HSE run on tetragonal BaIn₃Bi (I4mm, no. 107) finished: computed band gap = 0.00 eV